Calculated properties

At the DFT-PBEsol level, Ta substituting for Ti (3-fold site) in Ti8C5 (space group R-3m) (1 in 16) shows an electronic density of states near the Fermi level (within about 0.4 eV) of 0.459 states/eV per atom.